Computed values

With DFT (PBEsol), we obtain for orthorhombic LaCoAl [Pbcm] an energy of formation of -0.35 eV/atom. Calculations on Zr2Te5S [Pm] with DFT-LDA yield an energy of formation of -0.84 eV/atom. With mBEEF, we obtain for tetragonal Ru2CoAl3 [I4/mmm] (remark: doubtful: it includes the strain energy of another functional's geometry) an energy of formation of -0.79 eV/atom. Calculations on hexagonal Sr3Ca3As4P2 [P-62m] with hybrid DFT (HSE06) yield an energy of formation of -1.19 eV/atom. Calculations on tetragonal Sc2HfGe2 [P4/mbm] with AM05 (remark: doubtful: it includes the strain energy of another functional's geometry) yield an energy of formation of -0.77 eV/atom. With DFT (PBEsol), we obtain for CaPd2InGa [P4/nmm] an energy of formation of -0.68 eV/atom. Calculations on tetragonal ZrRhAg2 [I4/mmm] with hybrid DFT (HSE06) (remark: doubtful: it includes the strain energy of another functional's geometry) yield an energy of formation of -0.41 eV/atom. Calculations on tetragonal NbMo8 [I4/mmm] with PET-OMAD-S (machine-learned potential) yield an energy of formation of -0.03 eV/atom. With r2SCAN+rVV10, we obtain for tetragonal CrTiZrN3 [I4mm] (remark: doubtful: it includes the strain energy of another functional's geometry) an energy of formation of -1.57 eV/atom. Calculations on cubic Sc2CoGa [Fm-3m] with DFT-LDA (remark: not the ground state; doubtful: it includes the strain energy of another functional's geometry) yield an energy of formation of -0.50 eV/atom. With rev-vdW-DF2, we obtain for orthorhombic ordered ScFe2Si0.5Ge0.5C [Amm2] (remark: doubtful: it includes the strain energy of another functional's geometry) an energy of formation of -0.49 eV/atom. Calculations on tetragonal Sr4Ru2CoNiSi4 [I-42m] with WC (remark: doubtful: it includes the strain energy of another functional's geometry) yield an energy of formation of -0.54 eV/atom. With DFT (r2SCAN), we obtain for cubic Y2FeAl6 [Fm-3m] (remark: doubtful) an energy of formation of -0.44 eV/atom. With DFT (PBEsol), we obtain for monoclinic Ta2TiNb3Pt2 [C2] an energy of formation of -0.50 eV/atom. Calculations on cubic ZrRhCuIn [F-43m] with hybrid DFT (HSE06) (remark: doubtful: it includes the strain energy of another functional's geometry) yield an energy of formation of -0.60 eV/atom. Calculations on orthorhombic Ca6AgGa5 [Cmmm] with MACE-MPA-0 (machine-learned potential) yield an energy of formation of -0.43 eV/atom. With DFT-LDA, we obtain for monoclinic Hf2Zr6SiCN4 [C2] (remark: doubtful: it includes the strain energy of another functional's geometry) an energy of formation of -1.49 eV/atom. Calculations on hexagonal LaRuIn [P-62m] with r2SCAN+SOC (remark: doubtful: it includes the strain energy of another functional's geometry) yield an energy of formation of -0.39 eV/atom. Calculations on orthorhombic strontium orthostannate [Fddd] with MACE-MPA-0 (machine-learned potential) yield an energy of formation of -2.48 eV/atom. With mBEEF, we obtain for tetragonal SrY4In5 [P4/mmm] (remark: doubtful: it includes the strain energy of another functional's geometry) an energy of formation of -0.61 eV/atom. Calculations on tetragonal CaRuRhAs2 [I-4m2] with DFT (PBEsol) yield an energy of formation of -0.73 eV/atom. Calculations on orthorhombic Mg2YPd [Cmcm] with mBEEF (remark: doubtful: it includes the strain energy of another functional's geometry) yield an energy of formation of -0.62 eV/atom. With AM05, we obtain for MgCd2Zn3S6 [P31m] (remark: doubtful: it includes the strain energy of another functional's geometry) an energy of formation of -0.73 eV/atom. Calculations on monoclinic strontium metaniobate [C2/m] with LAK (remark: doubtful: it includes the strain energy of another functional's geometry) yield an energy of formation of -3.24 eV/atom.